[optB86b-vdW] HfSSe (Se/Hf/S, bottom to top) atop monolayer HfS2, AbC AcB stacking, stacking listed bottom to top, anions in uppercase, layers strained to a common in-plane lattice constant (remark: not checked against measurements): energy of the valence band top measured from the vacuum level above = -5.790 eV, conduction band minimum relative to the top vacuum level = -5.220 eV
[HSE06 on r²SCAN+rVV10 geometries] a parallel bilayer of GaSe in AbbA BccB stacking, at -4% biaxial strain, sites lettered from the bottom, anions in capitals (remark: not checked against measurements): E_VBM relative to the top-surface vacuum level, at k = Γ + 0.20(K − Γ) = -6.250 eV, contribution of layer 1 from the bottom to the valence band maximum = 49 %, contribution of layer 2 from the bottom to the valence band maximum = 51 %, CBM energy at the K point referenced to the top-surface vacuum level = -3.380 eV, layer 1 contribution to the CBM (layers counted from the bottom) = 98 %, layer 2 contribution to the CBM (layers counted from the bottom) = 2 %
[rev-vdW-DF2 with spin-orbit coupling] bilayer of SnSSe (S-Sn-Se from the bottom) in AbC AbC stacking, stacking order: bottom → top, anions: uppercase (remark: not checked against measurements): Γ-point valence band edge referenced to the upper vacuum level = -5.861 eV, contribution of layer 1 from the bottom to the valence band maximum = 98 %, contribution of layer 2 from the bottom to the valence band maximum = 2 %, conduction band minimum at M relative to the top vacuum level = -5.307 eV, layer 1 contribution to the CBM (layers counted from the bottom) = 23 %, layer 2 contribution to the CBM (layers counted from the bottom) = 77 %
[rev-vdW-DF2 with spin-orbit coupling] a bilayer of GaSe-type In2SeTe (Te-In-In-Se from the bottom) on GaSe-type In2SeTe (Se-In-In-Te from the bottom) in AbbA CbbC stacking, sites lettered from the bottom, anions in capitals (remark: not checked against measurements): Γ-point valence band edge referenced to the upper vacuum level = -5.477 eV, contribution of layer 1 from the bottom to the valence band maximum = 50 %, contribution of layer 2 from the bottom to the valence band maximum = 50 %, conduction band edge at Γ with respect to the vacuum level above the slab = -4.918 eV, layer 1 contribution to the CBM (layers counted from the bottom) = 50 %, layer 2 contribution to the CBM (layers counted from the bottom) = 50 %